First-principles data

Li<sub>2</sub>MnCoAs<sub>2</sub> in #115 (+1.6% uniaxial strain along [100]) was studied in MACE-MPA-0 (machine-learned potential), where its volume equals 15 Å³/atom.

An ultrathin sheet of HfSTe was studied in r²SCAN+D3(BJ)-ATM, where its mean in-plane Young's modulus of the sheet equals 66.77 N/m.

Within r2SCAN, Be<sub>2</sub>Ta in #227 (at 9 GPa) is found to have a volume of 11 Å³/atom.

Within revTPSS, 14H-SiC in P3m1 (remark: doubtful: it includes the strain energy of another functional's geometry) is found to have a formation energy of -0.4 eV/atom. Experiment gives SiC (β, cubic, F-43m) a formation enthalpy of -65.3 kJ/mol (298 K).

Within r²SCAN+rVV10, HfSeS in #164 (+3% biaxial strain in the (0001) plane) is found to have an electron effective mass of 0.61 m_e.

Within PET-OMAD-S (machine-learned potential), In<sub>4</sub>Sb<sub>3</sub>P in #215 is found to have a Vickers hardness (empirical estimate) of 2.975 GPa, a longitudinal speed of sound in a polycrystal of 3.642 km/s, a transverse speed of sound in a polycrystal of 1.886 km/s and an elastic Debye temperature of 197.9 K.

MgZn<sub>2</sub>Te<sub>3</sub> in #156 was studied in PBEsol+D3(BJ), where its hole mass (harmonic mean over directions) equals 0.236 m_e.

Within LDA, NbTiC<sub>2</sub> in #166 is found to have a density of states within about 0.2 eV of the Fermi level of 0.308 states/eV per atom and a mean Fermi velocity of 6.200 10⁵ m/s.